| compound | symmetry | system | functional | remark | result |
|---|---|---|---|---|---|
| HfNi2Si2 | I4/mmm | uniaxial strain ε = -0.75% along [100] | r2SCAN | - | density of electronic states g(E) within roughly 0.2 eV on either side of the Fermi level 0.495 states/eV per atom; energy relative to the unstrained structure 0.473 meV per atom; stress along the uniaxial loading direction (positive for tension) -1.370 GPa |
| Ti2Rh2In | P4/mbm | - | vdW-DF-cx | - | density of electronic states g(E) within roughly 0.2 eV on either side of the Fermi level 0.766 states/eV per atom |
| MoCu3Te4 | P-43m | - | PBEsol | - | density of electronic states g(E) within roughly 0.2 eV on either side of the Fermi level 0.772 states/eV per atom; Voigt–Reuss–Hill shear modulus 19.56 GPa; isotropic Young's modulus in the Voigt–Reuss–Hill (VRH) scheme 49.89 GPa; single-crystal elastic constant C11 59.01 GPa; single-crystal elastic constant C12 25.97 GPa; single-crystal elastic constant C44 21.90 GPa |
| Hf4TiAl3 | Fmmm | +4.5% biaxial strain in the (001) plane, other dimensions held | TM | - | density of electronic states g(E) within roughly 0.2 eV on either side of the Fermi level 1.084 states/eV per atom |
| Ge2S3Te | P3m1 | on the lattice of Sn2S3Te | LDA | - | density of electronic states g(E) within roughly 0.2 eV on either side of the Fermi level 0.337 states/eV per atom |
| Co2BiSbO6 | R-3 | - | TASK | - | density of electronic states g(E) within roughly 0.2 eV on either side of the Fermi level 0.666 states/eV per atom; spin polarisation near the Fermi level -100 %; largest atomic spin magnetic moment 2.669 μ_B |
| CoPt2Cu2 | P-3m1 | +2.4% uniaxial strain along [0001] | AM05 | - | density of electronic states g(E) within roughly 0.2 eV on either side of the Fermi level 0.805 states/eV per atom; spin polarisation near the Fermi level -54.97 %; largest atomic spin magnetic moment 1.830 μ_B |
| Mn2TiS4 | Cm | (001)-plane biaxial strain: -0.8% | r2SCAN | - | density of electronic states g(E) within roughly 0.2 eV on either side of the Fermi level 0.310 states/eV per atom; spin polarisation near the Fermi level 47.26 %; largest atomic spin magnetic moment 4.312 μ_B; energy relative to the unstrained structure 1.230 meV per atom; average in-plane stress (tensile positive) -0.948 GPa |
| Lu4CO3 | Cmmm | -4.5% (001) biaxial strain, out-of-plane dimension fixed | PBEsol | - | density of electronic states g(E) within roughly 0.2 eV on either side of the Fermi level 0.224 states/eV per atom; energy relative to the unstrained structure 77.36 meV per atom; average in-plane stress (tensile positive) -23.11 GPa |
| Ir3Si | I4/mcm | +3% biaxial strain in the (001) plane | vdW-DF-C09 | - | density of electronic states g(E) within roughly 0.2 eV on either side of the Fermi level 0.803 states/eV per atom |
| CdAsP | C2 | at a pressure of 2 GPa | LDA | - | density of electronic states g(E) within roughly 0.2 eV on either side of the Fermi level 0.311 states/eV per atom |
| KAgCl3 | R-3c | - | LDA | - | density of electronic states g(E) within roughly 0.2 eV on either side of the Fermi level 0.268 states/eV per atom |
| L12 TiCo3 | Pm-3m | +1.5% [111] uniaxial strain, lateral dimensions fixed | LDA | - | density of electronic states g(E) within roughly 0.2 eV on either side of the Fermi level 1.491 states/eV per atom; average Fermi velocity 2.233 10⁵ m/s; largest atomic spin magnetic moment 0.017 μ_B |
| Nb2PtCo3 | R-3m | - | MS1 | - | density of electronic states g(E) within roughly 0.2 eV on either side of the Fermi level 1.163 states/eV per atom |
| Hf2Cu6C | Fm-3m | - | vdW-DF-cx | - | density of electronic states g(E) within roughly 0.2 eV on either side of the Fermi level 0.804 states/eV per atom |
| Co2CuSn4 | C2/m | - | HSE12s | - | density of electronic states g(E) within roughly 0.2 eV on either side of the Fermi level 0.489 states/eV per atom |
| Ta8W | I4/mmm | +5.4% shear strain between [100] and [001] | MS-PBEl | - | density of electronic states g(E) within roughly 0.2 eV on either side of the Fermi level 1.212 states/eV per atom |
| TaIrCo4 | F-43m | (001)-plane biaxial strain: -0.75% | HSE06 | - | density of electronic states g(E) within roughly 0.2 eV on either side of the Fermi level 0.365 states/eV per atom; spin polarisation near the Fermi level -73.56 %; largest atomic spin magnetic moment 2.098 μ_B |
| NiCuIn2Bi4 | P3m1 | - | r2SCAN | - | density of electronic states g(E) within roughly 0.2 eV on either side of the Fermi level 0.593 states/eV per atom |
| Co4Ru5 | I4/mmm | uniaxial strain ε = -1% along [110] | PBEsol | - | density of electronic states g(E) within roughly 0.2 eV on either side of the Fermi level 1.210 states/eV per atom; energy relative to the unstrained structure 1.397 meV per atom; stress along the uniaxial loading direction (positive for tension) -3.659 GPa |
| RuNiPtGa | F-43m | using the RuNiPtAl cell parameters | SOGGA | - | density of electronic states g(E) within roughly 0.2 eV on either side of the Fermi level 1.429 states/eV per atom; average Fermi velocity 1.695 10⁵ m/s; largest atomic spin magnetic moment 0.000 μ_B |
| BaMn2In2 | I4/mmm | - | r2SCAN | - | density of electronic states g(E) within roughly 0.2 eV on either side of the Fermi level 0.796 states/eV per atom; largest atomic spin magnetic moment 4.254 μ_B |
| MgPd5Al4 | P4/mmm | -3% biaxial strain in the (100) plane | HSE06 | - | density of electronic states g(E) within roughly 0.2 eV on either side of the Fermi level 0.268 states/eV per atom |
| KRhF6 | R-3 | +2% biaxial strain in the (10-10) plane, other dimensions held | LDA | - | density of electronic states g(E) within roughly 0.2 eV on either side of the Fermi level 0.806 states/eV per atom; spin polarisation near the Fermi level -99.63 %; largest atomic spin magnetic moment 1.106 μ_B |
| ZrTiMoPd | P4mm | - | optB88-vdW | - | density of electronic states g(E) within roughly 0.2 eV on either side of the Fermi level 0.665 states/eV per atom; average Fermi velocity 3.396 10⁵ m/s |
| Ca2LiZn3Al4 | P-4m2 | - | HSE12s | doubtful | density of electronic states g(E) within roughly 0.2 eV on either side of the Fermi level 0.334 states/eV per atom |
| TaV5C4 | P4/m | - | AM05 | - | density of electronic states g(E) within roughly 0.2 eV on either side of the Fermi level 0.539 states/eV per atom |
| Al2F3 | C2/m | - | PBEsol | - | density of electronic states g(E) within roughly 0.2 eV on either side of the Fermi level 0.062 states/eV per atom |
| ZrCo2NiSi5 | P3m1 | - | PBEsol | - | density of electronic states g(E) within roughly 0.2 eV on either side of the Fermi level 0.419 states/eV per atom |
| Cu2CrCl6 | R3 | - | r2SCAN+D3(BJ) | - | density of electronic states g(E) within roughly 0.2 eV on either side of the Fermi level 0.891 states/eV per atom; largest atomic spin magnetic moment 2.941 μ_B |
| Fe7InN2 | Fm-3m | (001)-plane biaxial strain: +1.5% | PBEsol | - | density of electronic states g(E) within roughly 0.2 eV on either side of the Fermi level 1.252 states/eV per atom; spin polarisation near the Fermi level -36.81 %; largest atomic spin magnetic moment 3.011 μ_B; energy relative to the unstrained structure 3.877 meV per atom; average in-plane stress (tensile positive) 3.989 GPa |
| BaNiS3 | P6_3/mmc | - | LDA | - | density of electronic states g(E) within roughly 0.2 eV on either side of the Fermi level 0.352 states/eV per atom |